Calculated properties

Formula & Method & Remark & E_segr vs the same defect in bulk IrAl (<0 = bound) [eV] \\
\hline
boundary diffusion of the substitutional-P/Al-site-vacancy pair along the Σ3 (111) symmetric tilt boundary with [11̄0] tilt axis in CsCl-type IrAl & DFT (r2SCAN) & not checked against measurements & -0.64 \\